With GGA-PBE, we obtain for CoRuSi$_{2}$ (space group P4mm, tetragonal) a density of 7.254 g/cm³, a mean distance to the nearest neighbour of 2.337 Å, a lattice constant a of 3.079 Å, a lattice constant c of 5.218 Å and a mean distance from the Ru site to its 6 nearest neighbours of 2.481 Å.

With GGA-PBE, we obtain for ordered Ga$_{0.5}$Al$_{0.5}$P (space group P$\bar{4}$m2, tetragonal) a density of 3.157 g/cm³, a mean distance to the nearest neighbour of 2.382 Å, a lattice constant a of 3.896 Å, a lattice constant c of 5.499 Å and a mean distance from the P site to its 4 nearest neighbours of 2.384 Å.

Calculations on VCrAs₂ (space group P-3m1) with GGA-PBEsol yield a density of 6.810 g/cm³, a mean distance to the nearest neighbour of 2.479 Å, a lattice constant a of 3.495 Å, a lattice constant c of 5.827 Å and a mean distance from the Cr site to its 6 nearest neighbours of 2.469 Å.

With GGA-PBEsol, we obtain for CeZrNi$_{4}$ (space group F$\bar{4}$3m, cubic) (-3% (001) biaxial strain) a density of 9.380 g/cm³, a mean distance to the nearest neighbour of 2.530 Å, a shortest distance from Zr to its first shell of neighbours of 2.821 Å, a longest distance from Zr to its first shell of neighbours of 2.995 Å and a strain normal to the (001) plane of 3.446 %.

With GGA-PBEsol, we obtain for CGeSi (space group P3m1) a density of 4.448 g/cm³, a mean distance to the nearest neighbour of 1.987 Å, a lattice constant a of 3.134 Å, a lattice constant c of 19.79 Å and a mean distance from the C site to its 4 nearest neighbours of 1.894 Å.

Calculations on Cd3Se2Te (space group I4/mmm) with GGA-PBEsol yield a density of 7.179 g/cm³, a mean distance to the nearest neighbour of 2.794 Å, a lattice constant a of 4.071 Å, a lattice constant c of 17.38 Å and a mean distance from the Cd site to its 6 nearest neighbours of 2.886 Å.

Calculations on zinc-blende ScN with GGA-PBE yield a density of 3.354 g/cm³, a mean distance to the nearest neighbour of 2.116 Å, a lattice constant a of 4.888 Å and a mean distance from the Sc site to its 4 nearest neighbours of 2.116 Å. Experimentally, ScN (Fm-3m) has a density of 4.2 g/cm³.

Calculations on Cu3Au-type PdCu$_{3}$ (-1.5% (001) biaxial strain) with GGA-PBEsol yield a density of 10.20 g/cm³, a mean distance to the nearest neighbour of 2.546 Å, a shortest distance from Pd to its first shell of neighbours of 2.546 Å, a longest distance from Pd to its first shell of neighbours of 2.592 Å and a strain normal to the (001) plane of 2.014 %.

With r²SCAN, we obtain for Ca$_{4}$Bi$_{2}$PN (space group Amm2, orthorhombic) a density of 4.878 g/cm³, a mean distance to the nearest neighbour of 2.730 Å, a lattice constant a of 5.454 Å, a lattice constant b of 3.834 Å, a lattice constant c of 20.29 Å and a mean distance from the Ca site to its first shell of neighbours of 2.671 Å.

With GGA-PBEsol, we obtain for Ga$_{3}$N$_{2}$As (space group P3m1, trigonal) a density of 5.897 g/cm³, a mean distance to the nearest neighbour of 2.030 Å, a lattice constant a of 3.420 Å, a lattice constant c of 17.36 Å and a mean distance from the As site to its 4 nearest neighbours of 2.356 Å.

Calculations on Zr4CBi4 (space group I4/mmm) with GGA-PBEsol yield a density of 7.109 g/cm³, a mean distance to the nearest neighbour of 2.681 Å, a lattice constant a of 4.576 Å, a lattice constant c of 27.06 Å and a mean distance from the Bi site to its first shell of neighbours of 2.997 Å.

Calculations on Sb$_{2}$Ga$_{3}$P$_{5}$ (space group I$\bar{4}$m2, tetragonal) with GGA-PBE yield a density of 4.218 g/cm³, a mean distance to the nearest neighbour of 2.476 Å, a lattice constant a of 3.893 Å, a lattice constant c of 31.56 Å and a mean distance from the Sb site to its 4 nearest neighbours of 2.708 Å.